Calculated properties

DFT (r2SCAN) run on CdAs2O6 [P-31m, No. 162] finished: volumetric mass density = 5.97 g/cm³, energy relative to the most stable decomposition products = -65 meV/atom, cohesive energy of the solid = 4.06 eV per atom
revTPSS run on Co3Si [Fm-3m, No. 225] finished: volumetric mass density = 8.16 g/cm³, Fermi-level density of states = 0.77 per eV per atom
optB86b-vdW run on 2H-VSe2 finished: volumetric mass density = 5.75 g/cm³, energy relative to the most stable decomposition products = -52 meV/atom, Fermi-level density of states = 0.32 per eV per atom
r2SCAN+rVV10 run on BiYSr2O6 [P21/c, No. 14] finished: volumetric mass density = 6.43 g/cm³, energy relative to the most stable decomposition products = -52 meV/atom, cohesive energy of the solid = 5.53 eV per atom